Calculated properties

ordered Ti0.5Zr0.5NbSi in I4mm was studied in r2SCAN, where its formation energy equals -0.69 eV/atom.